Simulation summary

Crystal, Case, Method, Remark, Total spin moment in charge state 0 [Bohr magnetons], "d_min(Mo–Mo) across the vacancy, q = 0 [angstrom]"
S vacancy in the near-interface region of amorphous SiO2 on a single MoS2 layer, "1.5 Å into the monolayer MoS2 from interface 1, at a site bonded to 3 Mo", HSE06+D3(BJ), one site in one model, 0.00, 3.08